DFT results

* 3C-SiC (F-43m), Fe on Si's site, 3C polytype, charge 0, spin 2, about C3v symmetry, nucleus: Si with 4 C at 1.88 to 1.89 Å, 3.07 Å from the atom with the most spin, mean of 3 alike: DD-PBE0 on HSE06 geometries (remark: may be spin-contaminated; the isotropic part lacks core polarization) ²⁹Si isotropic hyperfine coupling constant -3.82 MHz, axial spin-dipolar term b of the ²⁹Si A-tensor (A∥ = a_iso + 2b) -0.52 MHz